DFT results

Within DFT-r2SCAN, a Ga atom (bonded to 5 O; 3.06 Å from the defect) at an O vacancy holding one H (charge +1; as H on metal; the missing O was bonded to 1 In and 2 Ga; nearest metals Ga at 2.0 Å, In at 2.1 Å, Ga at 3.0 Å, Ga at 3.1 Å and Ga at 3.6 Å) in a-InGaO (In:Ga = 1:5) (remark: such values missed their lab check; a learned potential made the glass) is found to have a ⁷¹Ga quadrupole coupling constant (C_Q) of -22.4 MHz and an EFG asymmetry parameter η of 0.65.
A Ga atom (bonded to 4 O; 3.44 Å from the defect) at interstitial H (charge -1; as H on metal; nearest metals Zn at 1.6 Å, Zn at 1.8 Å, Ga at 2.5 Å, Zn at 3.1 Å and Zn at 3.3 Å) in amorphous In-Ga-Zn-O (In:Ga:Zn = 1:3:6) was studied in LAK on r2SCAN geometries (remark: such values missed their lab check; a learned potential made the glass; usually not the lowest form at this charge), where its ⁷¹Ga quadrupole coupling constant (C_Q) equals 15.6 MHz.
A Ga atom (bonded to 4 O; 2.75 Å from the defect) at an O vacancy with one H 3.9 Å away (charge -1; as H on metal; the missing O was bonded to 4 Zn; the metals nearest to the vacant site are Zn at 1.6 Å, Zn at 1.8 Å, Zn at 1.9 Å, Zn at 2.1 Å and Zn at 2.9 Å) in amorphous Ga-Zn oxide (Ga:Zn = 1:2) was studied in DFT-r2SCAN (remark: such values missed their lab check; a learned potential made the glass; it may ionize in a larger cell; metals trap two of the electrons, and in HSE06 such forms are almost never as stable as charge +1), where its ⁷¹Ga quadrupole coupling constant (C_Q) equals 11.0 MHz and its EFG asymmetry parameter η equals 0.36.
A Ga atom (bonded to 4 O; 3.51 Å from the defect) at an O vacancy holding two H (charge 0; as two H on metals; the missing O was bonded to 2 Ga and 2 Zn; nearest metals Zn at 1.7 Å, Ga at 2.0 Å, Ga at 2.2 Å, Zn at 2.4 Å and Zn at 3.5 Å) in a-GaZnO (Ga:Zn = 2:1) was studied in HSE06 on r2SCAN geometries (remark: such values missed their lab check; a learned potential made the glass), where its ⁷¹Ga quadrupole coupling constant (C_Q) equals -12.6 MHz.